Simulation summary

| Formula | Symmetry | Case | Functional | Remark | Result |
|---|---|---|---|---|---|
| monoclinic AgCu2Sn | No. 11 | (010) slab, 8.7 Å film | PBE+D3(BJ) | - | electronic density of states near the Fermi level (within about 0.2 eV) 0.301 states/eV per atom |
| tetragonal PdPb2 | No. 140 | - | r²SCAN | - | electronic density of states near the Fermi level (within about 0.2 eV) 0.497 states/eV per atom |
| tetragonal PtNi3Al4 | No. 123 | (110) slab, 10.2 Å film | GGA-PBEsol | - | electronic density of states near the Fermi level (within about 0.2 eV) 0.459 states/eV per atom |
| orthorhombic Fe2CoNi | No. 47 | (110) slab, 8.2 Å film | RPBE | - | electronic density of states near the Fermi level (within about 0.2 eV) 1.160 states/eV per atom; spin polarisation of the electronic states near the Fermi level -72.26 %; largest local spin magnetic moment μ_spin 2.917 μB |
| monoclinic HfTaPtSe6 | No. 8 | ultrathin sheet, 1 layer | LDA | doubtful | electronic density of states near the Fermi level (within about 0.2 eV) 0.430 states/eV per atom |
| orthorhombic ordered BaGe0.5Si0.5 | No. 38 | - | GGA-PBEsol | - | electronic density of states near the Fermi level (within about 0.2 eV) 0.348 states/eV per atom |
| CsCl-type CoFe | - | (110) slab, 4.0 Å film | GGA-PBEsol | - | electronic density of states near the Fermi level (within about 0.2 eV) 0.789 states/eV per atom; spin polarisation of the electronic states near the Fermi level -52.38 %; largest local spin magnetic moment μ_spin 2.786 μB |
| tetragonal MoGeSi | No. 107 | (110) slab, 11.5 Å film | GGA-PBE | - | electronic density of states near the Fermi level (within about 0.2 eV) 0.536 states/eV per atom |
| tetragonal RuNiCu | No. 107 | (110) slab, 5.5 Å film | r²SCAN | - | electronic density of states near the Fermi level (within about 0.2 eV) 1.423 states/eV per atom |
| rhombohedral GaBSb2 | No. 160 | (11-20) slab, 6.0 Å film | GGA-PBEsol | doubtful | electronic density of states near the Fermi level (within about 0.2 eV) 0.114 states/eV per atom |
| tetragonal ZrS | No. 129 | (001) slab, 21.4 Å film | LDA | - | electronic density of states near the Fermi level (within about 0.2 eV) 0.573 states/eV per atom |
| PdSe2 | Pa-3 | (001) surface, 12.5 Å film | GGA-PBEsol | - | electronic density of states near the Fermi level (within about 0.2 eV) 0.453 states/eV per atom |
| YCu | - | film with its surfaces parallel to the (110) planes, about 7 Å thick | GGA-PBE | - | electronic density of states near the Fermi level (within about 0.2 eV) 0.913 states/eV per atom |
| tetragonal ordered HfTa0.5Nb0.5C2 | No. 123 | (110) slab, 9.1 Å film | GGA-PBE | doubtful | electronic density of states near the Fermi level (within about 0.2 eV) 0.183 states/eV per atom |
| hexagonal NbSSe | No. 186 | ultrathin sheet, 2 layers | PBE+D3(BJ) | - | electronic density of states near the Fermi level (within about 0.2 eV) 0.902 states/eV per atom |
| δ-WN | No. 187 | (11-20) slab, 10.0 Å film | GGA-PBE | - | electronic density of states near the Fermi level (within about 0.2 eV) 0.449 states/eV per atom |
| FeSn2 | I4/mcm | (101) surface, 6.1 Å film | LDA | not the ground state | electronic density of states near the Fermi level (within about 0.2 eV) 0.860 states/eV per atom; spin polarisation of the electronic states near the Fermi level -34.29 %; largest local spin magnetic moment μ_spin 1.933 μB |
| Zr | Fm-3m | (001) surface, 4.5 Å film | r²SCAN | - | electronic density of states near the Fermi level (within about 0.2 eV) 1.347 states/eV per atom |
| Au | - | (001) film, about 10 Å thick | LDA | - | electronic density of states near the Fermi level (within about 0.2 eV) 0.293 states/eV per atom |
| InBP2 | P3m1 | - | GGA-PBE | - | electronic density of states near the Fermi level (within about 0.2 eV) 0.102 states/eV per atom |
| tetragonal Nb2SiC | No. 123 | (110) slab, 9.7 Å film | optB88-vdW | - | electronic density of states near the Fermi level (within about 0.2 eV) 0.528 states/eV per atom |
| α-Co | - | (0001) slab, 18.1 Å film | GGA-PBE | - | electronic density of states near the Fermi level (within about 0.2 eV) 0.885 states/eV per atom; spin polarisation of the electronic states near the Fermi level -65.09 %; largest local spin magnetic moment μ_spin 1.757 μB |
| L12 MgAg3 | Pm-3m | (111) surface, 9.4 Å film | LDA | doubtful | electronic density of states near the Fermi level (within about 0.2 eV) 0.463 states/eV per atom |
| monoclinic VSnSe4 | No. 10 | ultrathin sheet, 2 layers | LDA | - | electronic density of states near the Fermi level (within about 0.2 eV) 0.493 states/eV per atom; spin polarisation of the electronic states near the Fermi level 34.27 %; largest local spin magnetic moment μ_spin 0.818 μB |